Simulation summary

According to r²SCAN, rhombohedral Ga₂S₃ (space group R3̄c) (in the Sc₂S₃ lattice) (remark: doubtful) has a mean distance to the nearest neighbour of 2.507 Å.
According to r²SCAN, AlPS2Te2 (space group P1) has a static dielectric constant of 10.